First-principles data

Crystal	Symmetry	System	Functional	Median of the optical transition energies [eV]
BaCdO₂	P4/nmm	-	HSE06+BSE	6.310
orthorhombic CsPbBr₃	Pnma	uniaxial [010] strain of -2.4%	MGGAC	7.143